Calculated properties

Within HISS, tetragonal Sc2CoIn in P4/mmm, #123 ((100)-plane biaxial strain: -0.5%) (remark: without LO-TO splitting) is found to have a highest phonon wavenumber at q = 0 (without LO–TO splitting) of 273 cm^-1.
rhombohedral ZrNbMoP3 in R3, #146 was studied in r²SCAN (remark: without LO-TO splitting), where its highest phonon wavenumber at q = 0 (without LO–TO splitting) equals 386 cm^-1.
Within AM05, CdB2GeO6 in R-3 (remark: without LO-TO splitting) is found to have a highest phonon wavenumber at q = 0 (without LO–TO splitting) of 1247 cm^-1.
Within PBEsol, rhombohedral AlBN2 in R3m, #160 (remark: without LO-TO splitting) is found to have a highest phonon wavenumber at q = 0 (without LO–TO splitting) of 1152 cm^-1.
Within PBEsol, monoclinic AlIn3P3Sb in Pm, #6 (-1.2% uniaxial strain parallel to [100]) (remark: without LO-TO splitting) is found to have a highest phonon wavenumber at q = 0 (without LO–TO splitting) of 416 cm^-1.
monoclinic Cu2MgSiS3Te in Cm, #8 was studied in r²SCAN (remark: without LO-TO splitting), where its highest phonon wavenumber at q = 0 (without LO–TO splitting) equals 483 cm^-1.
Within PET-MAD-S 1.6 (machine-learned potential), Nb2Ru2CN2 in Imm2 (remark: without LO-TO splitting) is found to have a highest phonon wavenumber at q = 0 (without LO–TO splitting) of 616 cm^-1.
Within PBEsol, orthorhombic Sr4AlGa3O10 in Fmm2, #42 (remark: without LO-TO splitting) is found to have a highest phonon wavenumber at q = 0 (without LO–TO splitting) of 725 cm^-1.
Within PET-MAD-S 1.6 (machine-learned potential), tetragonal LaPdSn2Si in I4mm, #107 (remark: without LO-TO splitting) is found to have a highest phonon wavenumber at q = 0 (without LO–TO splitting) of 340 cm^-1.
Within r²SCAN, tetragonal TiRuRhAl in P4mm, #99 (remark: without LO-TO splitting) is found to have a highest phonon wavenumber at q = 0 (without LO–TO splitting) of 405 cm^-1.
Gd2Ni2GeSi in P-6m2 was studied in PBEsol (remark: without LO-TO splitting), where its highest phonon wavenumber at q = 0 (without LO–TO splitting) equals 323 cm^-1.
trigonal Sc6O in P-31m, #162 (pressure: 0.5 GPa) was studied in HSE06 (remark: without LO-TO splitting), where its highest phonon wavenumber at q = 0 (without LO–TO splitting) equals 345 cm^-1.